{"formula": "amorphous InGaZnO₄", "case": "Ga atom (bonded to 4 O at 1.83 to 1.92 Å), defect-free, melt-quenched sample 2", "xc": "DFT-r2SCAN", "remark": "such values missed their lab check; a learned potential made the glass", "C_Q(⁷¹Ga) [MHz]": 28.4, "electric field gradient asymmetry parameter": 0.15}